With r²SCAN, we obtain for Ti₅O₂ [#15] a magnetic moment of 0.00 μB per atom.
Calculations on Na₂MgGeO₄ [#10] with r²SCAN+U yield a magnetic moment of 0.00 μB per atom.
With r²SCAN+U, we obtain for BaCu₂V₂O₈ [#122] a magnetic moment of 0.00 μB per atom.
With r²SCAN+U, we obtain for β-Mn₂V₂O₇ a magnetic moment of 0.91 μB per atom.